Calculated properties

According to transition-state theory on r2SCAN+rVV10, the reaction [C2H3O2]* + Ta(NMe2)5 → NMe2* + [C2H3O2]Ta(NMe2)4 (Ta(NMe2)5 = pentakis(dimethylamido)tantalum) at a full inhibitor layer of acetic acid (bound by AcOH + OH* → C2H3O2* + H2O; 3.4 per nm²) on amorphous SiO2 with 4.1 OH per nm² (1.45 nm² cell, gas at 10 Pa) (remark: not checked against measurements; from a constrained structure, not a true saddle; one patch of a glass that a learned potential made; the slab has a lower form; with estimated vibrations) has a log10 of the first-order pre-exponential factor for reaction of the adsorbed species in s⁻¹ at 250 °C of 13.1 and a lg(k/s⁻¹) for the reaction starting from the adsorbed state, 250 °C of -7.4.

At the transition-state theory on r2SCAN+rVV10 level, the reaction RuO3(OH)* + H2 → RuHO2(OH)2* on amorphous HfO2 with 6.7 OH per nm², carrying the product of O-H* + RuO4 → O-RuO3(OH)* (1.19 nm² cell, gas at 10 Pa) (remark: not checked against measurements; its electronic state is in doubt; one patch of a glass that a learned potential made; other bonds change too; with estimated vibrations) shows a log10 of the first-order pre-exponential factor for reaction of the adsorbed species in s⁻¹ at 250 °C of 10.8 and a lg(k/s⁻¹) for the reaction starting from the adsorbed state, 250 °C of -6.3.

According to transition-state theory on r2SCAN+rVV10, the reaction [C5H6O2]H* + RuCp2 → [C5H6O2]Ru(C5H5)* + CpH (RuCp2 = bis(cyclopentadienyl)ruthenium) at a full inhibitor layer of acetylacetone (enol) (bound by Hacac → C5H7O2* + ½ H2; 2.5 per nm²), less one molecule per cell, on Ru (0001), bare (1.57 nm² cell, gas at 10 Pa) (remark: not checked against measurements; from a constrained structure, not a true saddle; with estimated vibrations) has a log10 of the first-order pre-exponential factor for reaction of the adsorbed species in s⁻¹ at 250 °C of 12.1 and a lg(k/s⁻¹) for the reaction starting from the adsorbed state, 250 °C of 3.4.

At the transition-state theory on r2SCAN+rVV10 level, the reaction N-[C6H12BO2]* + MoCl5 → N-MoCl4* + [C6H12BO2]Cl at a full inhibitor layer of pinacolborane (bound by HBpin + H* → BC6H12O2* + H2; 1.7 per nm²), less one molecule per cell, on non-crystalline Si3N4 with 4.3 surface NH2 and 4.3 surface NH per square nanometer (1.16 nm² cell, gas at 10 Pa) (remark: not checked against measurements; its edge-sharing tetrahedra may be unusually reactive; one patch of a glass that a learned potential made; the slab has a lower form; with estimated vibrations) shows a log10 of the first-order pre-exponential factor for reaction of the adsorbed species in s⁻¹ at 400 °C of 13.2 and a lg(k/s⁻¹) for the reaction starting from the adsorbed state, 400 °C of -12.0.

According to transition-state theory on r2SCAN+rVV10, the reaction Hf(OtBu)4 → Hf(OtBu)3* + OtBu* (Hf(OtBu)4 = tetrakis(tert-butoxo)hafnium) at a full inhibitor layer of acetylacetone (enol) (bound by Hacac → C5H7O2* + ½ H2; 2.7 per nm²) on W (110), bare (1.48 nm² cell, gas at 10 Pa) (remark: not checked against measurements; from a constrained structure, not a true saddle; the inhibitors move aside, over an unknown barrier; with estimated vibrations) has a log10 of the first-order pre-exponential factor for reaction of the adsorbed species in s⁻¹ at 250 °C of 9.8 and a lg(k/s⁻¹) for the reaction starting from the adsorbed state, 250 °C of -36.0.